First-principles data

1. half-Heusler HfIrSb(110), top layer HfIrSb, then HfIrSb: r²SCAN surface energy 1.80 J/m2
2. SmMoO4Cl in C2/m, neutral Cl vacancy, Cl-rich: r²SCAN unrelaxed formation energy 3.92 eV, change of net moment without 4f moments 0.8 μB
3. HgCd7Te8 in F-43m, interstitial Cd, in the growth that favours it most: r2SCAN+rVV10 with HSE06 band edges (remark: further charges may be stable) formation energy with Fermi level at valence band top (charge +2) -0.09 eV, formation energy with Fermi level at valence band top (charge +1) 1.15 eV, formation energy with Fermi level at valence band top (charge 0) 2.41 eV
4. KHfS$_{2}$F in No. 11, hafnium-on-potassium antisite ($\mathrm{Hf_{K}}$): r2SCAN with HSE06 band edges unpaired electrons (charge +3) 0.00, unpaired electrons (charge +2) 1, unpaired electrons (charge +1) 0.00
5. BaLa$_{5}$Te$_{8}$ (barium lanthanum telluride) in No. 82, (110) facet, top layer Ba, then Te and, on the other side, top layer Te, then La: r2SCAN+rVV10 mean surface energy 0.70 J/m², mean tensile surface stress averaged over directions 0.4 N/m
6. Heusler ScPd2Al in Fm-3m, (111) surface, ending in half a plane of Al over Pd: r²SCAN work function 4.53 eV
7. Li$_{3}$LaAs$_{2}$ (lithium lanthanum arsenide) in No. 164, (01$\bar{1}$2) facet, top layer As, then Li, from the bulk band edges: r²SCAN ionization energy 4.19 eV
8. DySI in Pmmn, (013) surface, ending in I over S and Dy, from the bulk band edges: HSE (remark: 4f levels left out) electron affinity 3.57 eV